Calculated properties

## α-cristobalite SiO$_2$(101) with 4.9 Q³ silanols/nm², Si atom (in H3OSi; bonded to 2 H and O, and to O of the surface) of the adsorbed product of the step O-SiH2I* + H2O → O-SiH2(OH)* + HI (earlier: SiH2I2 binds at O-H and loses I as HI), coverage 0.61 per nm²
PBEsol ΔSCF on r²SCAN+rVV10 geometries results
remark: not checked against measurements; the product may have lower forms
core-level Si 2p3/2 binding-energy shift (relative to Si bonded to 2 H and 2 I in gaseous SiH2I2): -0.27 eV